DFT results

According to HSE06 hybrid DFT, V4O5F7 (P1) has a calculated minimum vertical gap between the valence and conduction bands of 2.64 eV.

According to HSE06 hybrid DFT, Ba2TiSe2S2 (I4/mmm) has a calculated minimum vertical gap between the valence and conduction bands of 0.47 eV, a calculated Eg (with SOC) of 0.38 eV and a calculated smallest direct gap including spin–orbit coupling (SOC) of 0.38 eV.